antipolar Pbca phase of Hf0.5Zr0.5O2 with 6.25% of the cations replaced by Y, another 3.12% by Ce and 1.56% of the O atoms removed for charge compensation, cell and ions relaxed to zero stress, single Zr15Hf14Y2CeO63 SQS cell
functional: LDA
remark: not checked against measurements
energy relative to the polar Pca21 phase: -8.1 meV per formula unit

t-phase (P42/nmc) ZrO2 with Al and Si dopants on 12.5% and 6.25% of the cation sites and compensating vacancies on 3.12% of the O sublattice, cell and ions relaxed to zero stress, single Zr26Al4Si2O62 SQS cell
functional: r²SCAN+rVV10
remark: this method missed its lab check; the polar phase is strongly distorted
energy relative to the polar Pca21 phase: -128.3 meV per formula unit

P21/c monoclinic phase of Hf0.5Zr0.5O2 with Nd dopants at 12.5% of cation sites and charge-neutralizing O vacancies at 3.12% of sites, cell and ions relaxed to zero stress, single Hf14Zr14Nd4O62 SQS cell
functional: PBEsol
remark: not checked against measurements
energy relative to the polar Pca21 phase: -21.7 meV per formula unit

t-phase (P42/nmc) HfO2 with La and Gd dopants on 6.25% and 6.25% of the cation sites and compensating vacancies on 3.12% of the O sublattice, cell and ions relaxed to zero stress, single Hf28La2Gd2O62 SQS cell
functional: LDA
remark: the same calculation in r2SCAN+rVV10 missed its lab check; the tetragonal cell is distorted, and is tetragonal only on average
energy relative to the polar Pca21 phase: -25.7 meV per formula unit

Ga-Ta co-doped m-ZrO2 (P21/c), 6.25 cat% Ga and 6.25 cat% Ta, cell and ions relaxed to zero stress, single Zr28Ga2Ta2O64 SQS cell
functional: PBEsol
remark: not checked against measurements
energy relative to the polar Pca21 phase: -48.4 meV per formula unit

tetragonal (P42/nmc) ZrO2 with Ga on 3.12% of the cation sites and Nb on 3.12% of the cation sites, stress-free, one quasi-random Zr30GaNbO64 cell
functional: r²SCAN+rVV10
remark: this method missed its lab check
energy relative to the polar Pca21 phase: 8.9 meV per formula unit

HfO2:Sn (18.8 cat%) in the monoclinic P21/c phase, cell and ions relaxed to zero stress, single Hf26Sn6O64 SQS cell
functional: HSE06 on r²SCAN+rVV10 geometries
remark: not checked against measurements
energy relative to the polar Pca21 phase: -59.0 meV per formula unit

t-phase (P42/nmc) HfO2 with La and Ge dopants on 12.5% and 6.25% of the cation sites and compensating vacancies on 3.12% of the O sublattice, cell and ions relaxed to zero stress, single Hf26La4Ge2O62 SQS cell
functional: r²SCAN+rVV10
remark: this method missed its lab check; the polar phase is strongly distorted; the tetragonal cell is distorted, and is tetragonal only on average
energy relative to the polar Pca21 phase: -44.3 meV per formula unit

Hf0.5Zr0.5O2 in the antipolar Pbca structure with a cation-site Ce doping level of 12.5%, cell and ions relaxed to zero stress, single Hf14Zr14Ce4O64 SQS cell
functional: r2SCAN
remark: not checked against measurements
energy relative to the polar Pca21 phase: -3.2 meV per formula unit

La-substituted Pbca HfO2 (antipolar orthorhombic), La/(all cations) = 18.8%, compensating O vacancy site fraction = 4.69%, cell and ions relaxed to zero stress, single Hf26La6O61 SQS cell
functional: r2SCAN
remark: not checked against measurements; the polar phase is strongly distorted; the antipolar phase is strongly distorted
energy relative to the polar Pca21 phase: -26.9 meV per formula unit

t-ZrO2 (space group P42/nmc) with 3.12% Ca on cation sites, 1.56% compensating V_O and 1.56% uncompensated V_O, each per O site, cell and ions relaxed to zero stress, single Zr31CaO62 SQS cell
functional: HSE06 on r²SCAN+rVV10 geometries
remark: the same calculation in r2SCAN+rVV10 missed its lab check
energy relative to the polar Pca21 phase: 16.4 meV per formula unit

Si-doped monoclinic Hf0.5Zr0.5O2 (P21/c) with 3.12% of cation sites doped and uncompensated O vacancies on 1.56% of O sites, cell and ions relaxed to zero stress, single Zr16Hf15SiO63 SQS cell
functional: r2SCAN
remark: not checked against measurements
energy relative to the polar Pca21 phase: -39.7 meV per formula unit